Simulation summary

With r²SCAN+rVV10, we obtain for C34H26F2N10O4Pd (P-1) a main component Vzz of the EFG tensor at F of 27.5 ×10²¹ V/m² and an asymmetry parameter η of the F EFG tensor of 0.19.
Calculations on CsAcPo2 (R-3m) with r²SCAN+rVV10 yield a calculated VBM–CBM gap of 1.90 eV.
Calculations on monoclinic Ba5Ga4 (C2/m) with r2SCAN yield a magnetization of 0.024 T and a spin polarisation P(EF) of -9 %.
With r²SCAN+rVV10, we obtain for tetragonal Th4Si2AsSe (I4/mmm) an average volume per atom of 27.0 A^3/atom.
With r²SCAN+rVV10, we obtain for monoclinic In3Bi2 (C2/c) a plasma energy ħω_p of 4.14 eV, an RMS Fermi velocity of 7.14 ×10⁵ m/s, an interconnect figure of merit ρλ of 22.4 ×10⁻¹⁶ Ω m², a minimum plasma frequency of 3.40 eV, a largest principal plasma frequency of 5.06 eV and a product of resistivity and electron mean free path along the most favourable axis of 15.5 ×10⁻¹⁶ Ω m².
With r²SCAN+U, we obtain for quadruple perovskite TbCu3Fe4O12 (remark: 4f levels left out; 4f moments left out) a bandgap pressure coefficient αP of -7.0 meV/GPa, a calculated band-gap deformation potential dE_g/d ln V of 1.48 eV, a calculated direct-gap volume deformation potential aV of 1.66 eV, a d ln M/d ln V of 0.14 and a bulk modulus (K) of 212 GPa.
Calculations on orthorhombic BaCeCuSe3 (Cmcm) with r²SCAN+rVV10 shifted to the HSE06 gap yield an index of refraction for a-polarized light (589 nm) of 2.51, a refractive index nb at 589 nm of 2.42 and an index of refraction along c at a wavelength of 589 nm of 2.52.
With r2SCAN, we obtain for orthorhombic AgSc6S4 (Cmcm) a spectral reflectance R(λ) at 450 nm of 36 %, a spectral reflectance R(λ) at 550 nm of 47 %, a spectral reflectance R(λ) at 633 nm of 56 % and a spectral reflectance R(λ) at 650 nm of 56 %.
Calculations on Na3Fe(PO4)2 (C2/c) with r²SCAN+U yield an effective mass of electrons of 45.00 m_0.
With r2SCAN, we obtain for YbCrMnP2 (I-4m2) a size of the spin moment per ytterbium atom with spin-orbit interaction included of 0.15 μ_B, a size of the spin moment per chromium atom with spin-orbit interaction included of 2.63 μ_B, a size of the spin moment per manganese atom with spin-orbit interaction included of 3.34 μ_B and a total spin magnetization with SOC of 0.81 μB per formula unit.
With r2SCAN, we obtain for orthorhombic Lu2Ni2In (Cmmm) a mean Bader basin volume V_Bader of Lu of 15.4 Å³, a mean Bader basin volume V_Bader of Ni of 17.7 Å³ and a mean Bader basin volume V_Bader of In of 29.0 Å³.
Calculations on tetragonal TiV5Au2 (P-4m2) with r2SCAN yield a mean Bader basin volume V_Bader of Ti of 10.5 Å³, a mean Bader basin volume V_Bader of V of 12.2 Å³ and a mean Bader basin volume V_Bader of Au of 23.6 Å³.
With r²SCAN+rVV10, we obtain for orthorhombic C11H10Cl2N4OZn (Fdd2) an enthalpy of formation of -0.26 eV per atom.
Calculations on rhombohedral AgAl7 (R-3m) with r2SCAN yield a closest Ag–Al contact distance of 2.82 Å and an Al–Al nearest-neighbor distance of 2.82 Å.
With r2SCAN, we obtain for tetragonal Nb6WFe (I4/mmm) a net magnetization of 0.00 μB per atom.
Calculations on Y3RhIr2ZnIn2 (Amm2) with r2SCAN yield an absorption cross section per unit volume of a small sphere in water from 400 to 700 nm of 16 μm²/μm³ and an absorption cross section per unit volume of a small sphere in water from 700 to 1350 nm of 5.2 μm²/μm³.
With r2SCAN, we obtain for orthorhombic SrAgZn3 (Cmcm) an absorptive part of the interband relative permittivity at 0.5 eV of 113, an absorptive part of the interband relative permittivity at 0.75 eV of 66, an absorptive part of the interband relative permittivity at 1 eV of 42, an absorptive part of the interband relative permittivity at 1.25 eV of 31, an absorptive part of the interband relative permittivity at 1.5 eV of 24 and an absorptive part of the interband relative permittivity at 2 eV of 11.
Calculations on Ba2MgRh (R3m) with r²SCAN+rVV10 yield a wavelength of the reflectance dip of 610 nm and a reflectivity at the dip wavelength of 46 %.
Calculations on cubic Ra2LuBiO6 (Fm-3m) with r2SCAN yield a Lu 5d orbital occupancy per atom of 1.4, a centroid of the occupied Lu 5d PDOS (E_VBM = 0) of -2.35 eV, a Lu 4f orbital occupancy per atom of 14, a centroid of the occupied Lu 4f PDOS (E_VBM = 0) of -1.60 eV, a Bi 6s orbital occupancy per atom of 1.0 and a centroid of the occupied Bi 6s PDOS (E_VBM = 0) of -8.41 eV.
Calculations on recoil-free γ-ray resonance absorption by tin-119 in tetragonal Sr2MgAu4Sn3 (P-4m2) with r2SCAN yield an average isomer shift relative to CaSnO3 or SnO2 of 1.84 mm/s.
Calculations on monoclinic Gd2RuO6 (C2/c) with r2SCAN yield a mh* at 28° from [101] of 22 m_0 and a hole effective mass along the b axis of 41 m_0.
With r²SCAN+rVV10, we obtain for trigonal CoGa2Se4 (P-3m1) an average interband ε₂ between 800 and 2500 nm of 1.8.
With r2SCAN, we obtain for tetragonal CrAl8 (I4/mmm) a calculated VBM–CBM gap of 0.00 eV.
With r2SCAN, we obtain for monoclinic V2W2Mo3 (C2/m) a calculated E_gap with SO coupling of 0.00 eV.